{"formula": "Si(CH3)(CHCH2) adsorbate on Cu(111)", "xc": "rev-vdW-DF2", "shortest bond from adsorbate C to surface Cu [Å]": 2.26, "shortest bond from adsorbate Si to surface Cu [Å]": 2.29, "C-C bond length within the adsorbate [Å]": 1.38, "longest C-Si bond length within the adsorbate [Å]": 1.90}